Simulation summary

Task: estimate the DFT-r2SCAN result for the P_Si–O_i center in α-quartz silica (P3221) (charge +1, atom: Si with 4 O at 1.60 to 1.69 Å, 3.1 Å from the defect).
Answer: QTAIM atomic charge of Si in the ground state 3.23 e and Δq_Bader(Si) relative to the pristine bulk 0.00 e

Task: estimate the harmonic transition-state theory on optB88-vdW//rev-vdW-DF2 result for CH3O* decomposition to CH3* + O* on the Si termination of C49-TiSi2(021) in the a < c < b cell setting (remark: the same calculation in rev-vdW-DF2 missed its lab check on barriers).
Answer: 200 °C forward rate constant, log10(k/s⁻¹) -1.5, 300 °C forward rate constant, log10(k/s⁻¹) 1.0, 400 °C forward rate constant, log10(k/s⁻¹) 2.8 and log10(k_rev/s⁻¹) at 300 °C, per site at unit coverages -9.6

Task: estimate the r²SCAN+rVV10 result for (bis(trimethylsilyl)amido)diethylindium adsorbed on bare Cu(111) (associative (non-dissociative) adsorption at 0.67 nm⁻²).
Answer: surface deformation energy 0.47 eV, adsorbate strain energy (distortion/interaction analysis) 1.38 eV, interaction energy of the deformed adsorbate and surface -3.60 eV and nonlocal vdW term of the adsorption energy -1.20 eV

Q: What does r²SCAN+rVV10 + transition-state theory with a kT/h prefactor give for an O vacancy near the interface of SiO2 on 4H-SiC(11-20) (0.0 Å into the amorphous SiO2 from interface 1, total charge 0, reaction: Si-Si + H2 → Si-H + H-Si) (remark: one path at one site in one model; may include a change elsewhere in the stack; not checked against measurements)?
A: The common logarithm of the zero-point-corrected back-reaction rate in s⁻¹ at 125 °C is -8.2 and the common logarithm of the zero-point-corrected back-reaction rate in s⁻¹ at 400 °C is 0.7.

Task: estimate the RPBE ΔSCF on r²SCAN+rVV10 geometries result for a Cl atom (bonded to Al and 2 Ni of the surface) of reacted SiCl4 (split into Cl3Si (on Al and Ni) and Cl (on Al and Ni)) on bare NiAl(110) (coverage 1.08 per nm²) (remark: its lab check passed, but had no case like this; other products may be lower).
Answer: binding energy of the Cl 2p3/2 photoemission line (zero at the Fermi level, calibrated using one measured line) 198.90 eV

Q: What does r²SCAN+rVV10//rev-vdW-DF2 give for the decomposition of chemisorbed or physisorbed SiClI to surface-bound SiI and Cl on Ni/Si-terminated NiSi(111) (remark: not checked against measurements; the surface itself rearranges; a bond is so stretched that an adsorbate may be little more than its pieces)?
A: The reaction energy with each species adsorbed separately is -0.81 eV.

Q: What does RPBE + defect scattering theory give for N_i in orthorhombic hafnium monosilicide (Pnma) (remark: not checked against measurements; only the initial slope, as a whole at.% may add far less; spin-orbit coupling would change it)?
A: The Δρ0,avg/c in the dilute limit is 69.9 μΩ cm per at.%.

Q: What does PBE0-D3(BJ)//ωB97X-D3(BJ) give for the gas-phase dissociative ionization e⁻ + Si(OMe)3(OCH2CF3) → Si(OMe)2(OCH2CF3) + OCH3⁺ (rearranged) + 2 e⁻ (remark: not checked against measurements)?
A: The thermodynamic energy threshold E_thr at 0 K is 12.41 eV.

Q: What does r²SCAN+rVV10 give for MoF6 adsorbed on bare Ru(0001) slab (cell footprint 1.01 nm²)?
A: The shortest Mo–Ru distance between the molecule and the surface (Mo in the molecule, Ru in the surface) is 2.47 angstrom, the shortest F–Ru distance between the molecule and the surface (F in the molecule, Ru in the surface) is 2.12 angstrom, the largest Mo-F bond stretch on adsorption is 15 % and the net Bader charge of the adsorbed molecule is -1.46 e.

Q: What does DFT-PBEsol give for t-Hf0.5Zr0.5O2:Al (P42/nmc) with 6.25% Al on the cation sublattice and 1.56% charge-compensating V_O on the O sublattice (epitaxially strained to the (111) plane of the polar phase at +1% biaxial strain, in its own lowest-energy orientation, single Hf15Zr15Al2O63 SQS) (remark: not checked against measurements; the tetragonal cell is distorted, and is tetragonal only on average)?
A: The shortest axis of the pseudocubic unit cell is 5.051 angstrom, the pseudocubic lattice parameter bpc, with apc ≤ bpc ≤ cpc is 5.051 angstrom and the maximum pseudocubic lattice parameter is 5.191 angstrom.

Task: estimate the r²SCAN-D4//ωB97X-D3(BJ) result for the gas-phase dissociative ionization e⁻ + Ti(GeH3)Cl3 → TiCl3 + GeH3⁺ + 2 e⁻ (remark: not checked against measurements).
Answer: thermodynamic energy threshold E_thr at 0 K 9.90 eV

Task: estimate the DFT-r2SCAN result for Zn at the B position in zinc-blende boron phosphide (F-43m).
Answer: no. of unpaired e⁻ (charge 0) 1 and no. of unpaired e⁻ (charge -1) 0.0